Simulation summary

C12H10Se2 (P21/c) by HISS -> computed energy band gap 3.23 eV
ordered YAuSi0.25Ge0.75 (Cm, #8) by r²SCAN -> computed energy band gap 0.00 eV
ordered Ba0.2Ca0.8Te0.6Se0.4 (Cm, #8), +2.4% biaxial (010) strain at constant perpendicular cell length by HSE06 -> computed energy band gap 2.39 eV
Ru2AgCu3 (Amm2), -1.5% uniaxial strain along [001] by HSE06 -> computed energy band gap 0.00 eV